Simulation summary

molybdenum diphosphide (MoP2) [C2/m, No. 12], at 3 gigapascals by DFT (PBEsol) (remark: without LO-TO splitting) → top zone-centre optical mode 492 cm-1
MgZn4SSe4 [I-4m2, No. 119], ε_[001] = -1%, uniaxial by vdW-DF3-opt2 → energy difference ΔE with respect to the unstrained lattice 0.396 meV per atom, uniaxial stress σ (positive in tension) -0.428 GPa